atomic nickel adsorbed on a freestanding buckled honeycomb monolayer of antimony by HSE06 (remark: depends on the cell's size; such values missed their lab check) => (+/0) charge transition level above the VBM -0.03 eV, (+/0) charge transition level below the CBM 1.84 eV, vacuum-aligned ε(+1/0) -5.28 eV
3C-silicon carbide [No. 216], Ag(Si) defect, total magnetization (μB): 3 for q = 0, 2 for q = -1 by HISS (remark: the spin is unsure; this method missed its lab check) => (0/-) charge transition level above the VBM 1.91 eV, (0/-) charge transition level below the CBM 0.84 eV
rutile germanium dioxide, N(O)–As(Ge) center, minimum-energy configuration at every charge state by r2SCAN (remark: not checked against measurements) => (+/0) charge transition level above the VBM 0.72 eV, pressure coefficient of the energy separation from the VBM up to the (+1/0) level -2 meV/GPa, pressure dependence of the (+1/0) level depth below E_C, d(E_C − E_T)/dP 54 meV/GPa
wurtzite ZnO [P63mc], F on O's site next to interstitial H, net spin 1 μB at charge +1 and 0 μB at charge 0 by DD-r²SCAN (remark: one charge is never the lowest (negative U); the pair isn't bound at some charges) => (+/0) charge transition level above the VBM 1.57 eV, (+/0) charge transition level below the CBM 1.78 eV